Computed values

Zr6AgP2 (P-62m); MS2 (remark: doubtful: it includes the strain energy of another functional's geometry); E_f: -0.69 eV/atom
TaPt2S3Se3 (No. 8); HISS; density of electronic states g(E) within roughly 0.4 eV on either side of the Fermi level: 0.318 states/eV per atom
RhPd2In3 (P4/mmm); HSE06; density of electronic states g(E) within roughly 0.2 eV on either side of the Fermi level: 0.274 states/eV per atom
MgSc2ZrO6 (No. 146); r2SCAN; density: 4.295 g/cc; average nearest-neighbor distance ⟨d_NN⟩: 2.052 Å; unit cell dimension a: 5.327 Å; cell parameter along the c axis: 14.23 Å; average distance from the Zr site to its 6 nearest neighbors: 2.114 Å
TaVAu6 (No. 65); HSE06 (remark: doubtful: the run may have ended in a false, metastable or unconverged electronic or spin state); frequency of the lowest Γ-point optical mode (negative values denote imaginary frequencies): -25.85 cm^-1
HgSc2SeTe3 (No. 1); r2SCAN; frequency of the lowest Γ-point optical mode (negative values denote imaginary frequencies): 26.18 cm^-1
Ti2V3Fe (No. 166); MS1; computed band gap: 0.00 eV
Y2Mn2CoRuGe4 (C222); PBEsol; computed band gap: 0.00 eV
K2HfRuO6 (No. 225); HSE06; magnetization M: 0.20 μB/atom
Rh3IrAl4 (No. 123); LAK; E_f: -1.12 eV/atom
Cd2Hg2ZnSe5 (No. 8), under biaxial strain of -1.5% in the (001) plane; Stillinger-Weber (force field) (remark: without LO-TO splitting); ω_max(Γ): 309 cm^-1
Ca2MgSi3 (No. 166); AM05; computed band gap: 0.00 eV
CoPt2Cu (No. 123); HSE06; E_f: -0.38 eV/atom
Cs2AuAs (No. 63); r2SCAN; frequency of the lowest Γ-point optical mode (negative values denote imaginary frequencies): 31.32 cm^-1
SrMgGaGe2 (No. 119); HSE06 (remark: without LO-TO splitting); ω_max(Γ): 260 cm^-1
AgCuHfSe3 (No. 63); HSE06; computed direct gap E_g,dir: 0.988 eV; harmonic mean of the directional hole effective masses: 0.369 m_e
SrAl2 (No. 141); r2SCAN; E_f: -0.25 eV/atom
CaMnF6 (No. 166); N12 (remark: without LO-TO splitting); ω_max(Γ): 638 cm^-1
MgLaY (No. 107); PET-MAD-S 1.6 (machine-learned potential) (remark: without LO-TO splitting); ω_max(Γ): 212 cm^-1
CaAg4P2 (No. 65), at 5 GPa; HSE06; density of electronic states g(E) within roughly 0.2 eV on either side of the Fermi level: 0.181 states/eV per atom
Mg3ZnSi4O12 (No. 5); PBEsol; effective mass of electrons: 0.49 m_e
Hg2Zn3STe4 (R3m), on the lattice of Cd2Zn3STe4; PET-OMAD-S+D3(BJ) (machine-learned potential) (remark: without LO-TO splitting); ω_max(Γ): 313 cm^-1
K2PtO2 (No. 36); PBEsol; average volume per atom: 16.5 A^3/atom
LaAlS2 (No. 31); PET-OMat-S (machine-learned potential); average volume per atom: 21.8 A^3/atom